Task: estimate the scalar-relativistic MP2 result for an isolated system of one neutral silicon atom and one neutral sulfur atom (lowest-energy state found, classical scattering from the repulsive branch, as a function of c.m. collision energy) (remark: not checked against measurements; less sure, as one determinant describes the pair poorly).
Answer: momentum-transfer cross section at 3000 eV 0.297 Å²